Computed values

PBEsol on HSE06 geometries predicts that an N vacancy (charge 0; spin moment 1 μB; 1.6 Å into the amorphous Si4O5N2 from the interface; nearest its centre are Si at 1.4 Å, Si at 1.6 Å and O at 2.2 Å) in a stack of Si4O5N2 on (001) silicon (remark: atoms' shifts narrowly missed their lab check; one small model of the interface; the carrier is trapped on other atoms nearby) has a defect-induced N 1s BE shift without final-state effects (one atom 2.9 Å from the defect center, 3rd highest signed value of the 3 site types there) of 0.01 eV, an initial-state N 1s core-level shift (CLS) in binding energy due to the defect for a single atom at 2.9 Å from its centre (2nd highest in value of 3 inequivalent sites there) of 0.20 eV, a defect-induced N 1s XPS binding energy shift in the initial-state approximation for the one atom of the highest-valued of 3 types located 2.9 Å from the center of the defect of 0.40 eV, an initial-state Si 2p core-electron binding energy shift (ΔCEBE) induced by the defect on one atom lying 3.0 Å from its centre, the lower in value of 2 classes at that radius of -0.05 eV, a defect-induced initial-state Si 2p binding-energy shift for one atom 3.0 Å from the defect center (higher-valued of 2 site types at that distance) of 0.06 eV and a defect-induced initial-state N 1s core-level shift for one atom 3.0 Å from the defect center of 0.18 eV. PBEsol on HSE06 geometries predicts that an N vacancy (charge 0; spin moment 1 μB; 2.7 Å into the amorphous Si2N2O from the interface; nearest its centre are O at 0.7 Å, Si at 1.9 Å and Si at 2.1 Å) in a stack of Si2N2O on (001) silicon (remark: atoms' shifts narrowly missed their lab check; one small model of the interface; atoms move off their sites) has a defect-induced initial-state N 1s core-level shift for one atom 2.8 Å from the defect center of -0.13 eV, a defect-induced initial-state Si 2p core-level shift for one atom 2.9 Å from the defect center of -0.25 eV, a defect-induced initial-state N 1s core-level shift for one atom 2.9 Å from the defect center of -0.12 eV, a defect-induced initial-state N 1s core-level shift for one atom 3.1 Å from the defect center of -0.09 eV, a defect-induced initial-state O 1s core-level shift for one atom 3.1 Å from the defect center of -0.23 eV and a defect-induced initial-state N 1s core-level shift for one atom 3.2 Å from the defect center of -0.26 eV. PBEsol on HSE06 geometries predicts that a Ga vacancy (charge -3; 6.1 Å into the GaN from the interface at the Ga face (0001) of GaN; nearest its centre are N at 2.1 Å, N at 2.1 Å and N at 2.1 Å) in a stack of Al2O3/GaN(0001) stack (remark: atoms' shifts narrowly missed their lab check; one small model of the interface; the glass has partly ordered) has a defect-induced initial-state N 1s core-level shift for one atom 3.2 Å from the defect center of -1.05 eV. PBEsol on HSE06 geometries predicts that a Ga dangling bond (backed by three N) with Ge in place of the Ga (charge 0; 0.4 Å into the GaN from the interface at the Ga face (0001) of GaN; nearest its centre are Ge at 0.0 Å, N at 2.0 Å and N at 2.0 Å) in a stack of GaN capped with SiO2 on its polar surfaces (remark: atoms' shifts narrowly missed their lab check; one small model of the interface) has a change in N 1s binding energy on introducing the defect (initial-state model, 2-atom average at 2.0 Å from the defect centre) of 0.09 eV, a defect-induced initial-state N 1s core-level shift for one atom 2.1 Å from the defect center of 0.02 eV, a defect-induced initial-state O 1s core-level shift for one atom 3.1 Å from the defect center of 0.05 eV, a change in Ga 2p binding energy on introducing the defect (initial-state model, 5-atom average at 3.1 Å from the defect centre) of 0.04 eV, a change in O 1s binding energy on introducing the defect (initial-state model, 2-atom average at 3.3 Å from the defect centre) of 0.04 eV and a defect-induced initial-state Ga 2p core-level shift for one atom 3.3 Å from the defect center of 0.02 eV. PBEsol on r²SCAN geometries gives an O vacancy (1.5 Å outside the electrode's outer plane that the polarization points towards; nearest its centre are N at 0.0 Å, Hf at 2.1 Å and Ti at 2.1 Å) in a stack of TiN(111)/o-Hf0.5Zr0.5O2/TiN(111) capacitor with 5.6 excess O atoms/nm² (remark: atoms' shifts narrowly missed their lab check; one small model of the interface; the oxide has a head-to-head domain wall; includes a wider rearrangement of the stack; atoms move off their sites) a defect-induced initial-state N 1s core-level shift for one atom 0.0 Å from the defect center of -0.50 eV, a defect-induced initial-state Hf 4f core-level shift for one atom 2.1 Å from the defect center of -0.49 eV, a defect-induced initial-state Ti 2p core-level shift for one atom 2.1 Å from the defect center of -0.39 eV, an initial-state Ti 2p core-electron binding energy shift (ΔCEBE) induced by the defect on one atom lying 2.2 Å from its centre, the lower in value of 2 classes at that radius of -0.27 eV, a defect-induced initial-state Ti 2p binding-energy shift for one atom 2.2 Å from the defect center (higher-valued of 2 site types at that distance) of 0.02 eV and a defect-induced initial-state Hf 4f core-level shift for one atom 2.2 Å from the defect center of -0.27 eV.